Simulation summary

formula	symmetry	case	functional	remark	result
rhombohedral GaCuSi2O6	R3	neutral antisite Cu on the Ga sublattice, 40 atoms per supercell	PBEsol+D3(BJ)	-	total magnetic moment per cell 2 μ_B; maximum local spin moment 0.380 μ_B
cubic manganese(III) oxide	Ia-3	neutral O monovacancy, 40 atoms per supercell	GGA-PBEsol	-	total magnetic moment per cell 64 μ_B; maximum local spin moment 3.588 μ_B
Mg5ZnO6	R32	P substituting for O (site 1 of 3), 1 in 24	LDA	-	total magnetic moment per cell 0.999 μ_B; maximum local spin moment 0.289 μ_B
AuCu	P-3m1	Co substituting for Cu, 1 in 18	GGA-PBEsol	doubtful	total magnetic moment per cell 1.181 μ_B
B2 rhodium aluminide	-	Ru-for-Al substitution, Ru doping level: 12.5%	HSE06	doubtful	total magnetic moment per cell 4.168 μ_B
rhombohedral TaBiBa2O6	-	Pb-for-Bi substitution, substituted fraction x = 1/4	TASK	doubtful	total magnetic moment per cell 0.408 μ_B; maximum local spin moment 0.114 μ_B
LiScI4	C2/m	Te substituting for I (next to 1 Li and 2 Sc), 1 in 24	rVV10	-	total magnetic moment per cell 1 μ_B; maximum local spin moment 0.423 μ_B
rutile germanium dioxide	-	Be-for-Ge substitution, substituted fraction x = 1/8	r²SCAN+D3(BJ)	doubtful: the moment doesn't fit the electron count, so bands are partly filled on this k-mesh	total magnetic moment per cell 1.66 μ_B; maximum local spin moment 0.213 μ_B
orthorhombic Al4N3P	Cmc21	neutral N monovacancy (site 1 of 2), 48 atoms per supercell	r²SCAN	-	total magnetic moment per cell 1 μ_B; maximum local spin moment 0.058 μ_B
α-SrSiO3	C2/c	Br substituting for O (site 4 of 5), 1 in 18	r²SCAN+D3(BJ)	-	total magnetic moment per cell 1 μ_B; maximum local spin moment 0.125 μ_B
2H-silicon	-	Co substitutional, substituted fraction x = 1/36	r²SCANh	doubtful	total magnetic moment per cell 1 μ_B; maximum local spin moment 0.840 μ_B
tetragonal Sn5Pt5Nb4	I-4	neutral antisite Nb on the Sn sublattice (4-fold site), 28 atoms per supercell	r²SCAN+D3(BJ)	-	total magnetic moment per cell 1 μ_B; maximum local spin moment 0.387 μ_B
monoclinic Cd3Mg2S3Se2	Cm	N-for-S substitution (next to 1 Cd and 3 Mg), substituted fraction x = 1/9	r²SCAN	doubtful: the moment doesn't fit the electron count, so bands are partly filled on this k-mesh	total magnetic moment per cell 0.556 μ_B; maximum local spin moment 0.143 μ_B
scheelite-type calcium molybdate	I41/a	Pb-for-Mo substitution, substituted fraction x = 1/8	GGA-PBEsol	-	total magnetic moment per cell 2 μ_B; maximum local spin moment 0.514 μ_B
BaAlBO3F2	P-62c	Sn substituting for Al, 1 in 6	mBEEF	-	total magnetic moment per cell 1 μ_B; maximum local spin moment 0.382 μ_B
thortveitite-type indium disilicate	-	B-for-Si substitution, substituted fraction x = 1/8	r²SCAN	-	total magnetic moment per cell 1 μ_B; maximum local spin moment 0.557 μ_B
orthorhombic VMgO3	Cmcm	Al-for-vanadium substitution, substituted fraction x = 1/8	r²SCAN+rVV10	-	total magnetic moment per cell 6 μ_B; maximum local spin moment 0.758 μ_B
trigonal Al2Ga6Se5S3	P3m1	P-for-S substitution (site 2 of 3), substituted fraction x = 1/9	mTASK	-	total magnetic moment per cell 1 μ_B; maximum local spin moment 0.301 μ_B
monoclinic AgSrO2	C2/m	Pt-for-Ag substitution (10-fold site), substituted fraction x = 1/6	TASK	-	total magnetic moment per cell 0.998 μ_B; maximum local spin moment 0.564 μ_B
monoclinic nickel oxalate	P21/c	Pt-for-Ni substitution, substituted fraction x = 1/4	GGA-PBEsol	not the ground state; doubtful: the moment doesn't fit the electron count, so bands are partly filled on this k-mesh	total magnetic moment per cell 5.588 μ_B; maximum local spin moment 1.514 μ_B
orthorhombic AlGa4AsSb4	Imm2	neutral antisite Al on the Sb sublattice (site 1 of 4), 30 atoms per supercell	LDA	doubtful	total magnetic moment per cell 0.000 μ_B
rhombohedral LiK5Sb2	R-3m	Mg-for-Li substitution, substituted fraction x = 1/4	HSE06	doubtful	total magnetic moment per cell 1 μ_B
reidite (zirconium silicate)	I41/a	Sb-for-Zr substitution, substituted fraction x = 1/4	r²SCAN	doubtful: the moment doesn't fit the electron count, so bands are partly filled on this k-mesh	total magnetic moment per cell 0.876 μ_B; maximum local spin moment 0.222 μ_B
VNICl3	-	S-for-Cl substitution (site 3 of 3) in a sheet, S doping level: 5.56%	GGA-PBEsol	-	total magnetic moment per cell 1 μ_B; maximum local spin moment 0.283 μ_B
TaVIr2Ge2	Pm	neutral Ir vacancy (site 6 of 8), 48-atom cell	r²SCAN	-	total magnetic moment per cell 1 μ_B; maximum local spin moment 1.416 μ_B
tetragonal GaB4P4Sb	I-4	neutral Sb monovacancy, 40 atoms per supercell	r²SCAN+D3(BJ)	-	total magnetic moment per cell 1 μ_B; maximum local spin moment 0.096 μ_B
monoclinic Mo2W2S5Se3	Cm	Sb-for-S substitution (site 5 of 5), Sb doping level: 10%	r²SCAN+D3(BJ)	doubtful: the moment doesn't fit the electron count, so bands are partly filled on this k-mesh	total magnetic moment per cell 0.864 μ_B; maximum local spin moment 0.145 μ_B
trigonal VHfBr6	P-31m	S-for-Br substitution, substituted fraction x = 1/18	r²SCAN+D3(BJ)	-	total magnetic moment per cell 8.001 μ_B; maximum local spin moment 2.551 μ_B
Ruddlesden-Popper Ni2K3F7	-	Ba-for-K substitution (9-fold site), substituted fraction x = 1/6	r²SCAN	not the ground state	total magnetic moment per cell 7 μ_B; maximum local spin moment 1.629 μ_B
rhombohedral NiBa3O4	R-3c	Re-for-Ni substitution, substituted fraction x = 1/4	r²SCAN+rVV10	-	total magnetic moment per cell 7 μ_B; maximum local spin moment 1.303 μ_B
orthorhombic sodium monouranate	Pbam	Ca-for-Na substitution, substituted fraction x = 1/8	r²SCAN	-	total magnetic moment per cell 1 μ_B; maximum local spin moment 0.268 μ_B
orthorhombic AlGa2P2As	Pmm2	neutral Ga monovacancy (site 4 of 4), 24 atoms per supercell	GGA-PBEsol	doubtful	total magnetic moment per cell 0.129 μ_B; maximum local spin moment 0.015 μ_B